compound, space group, functional, result
LaPI, "C2/m, no. 12", r2SCAN+rVV10, theoretical density 4.84 g/cm3; E_coh 4.63 eV/atom
V2MoN3, "P6_3/mmc, no. 194", PBE, theoretical density 7.31 g/cm3; ΔE vs. competing phases 0 meV/atom; E_coh 6.40 eV/atom; density of states at the Fermi energy 0.25 per eV per atom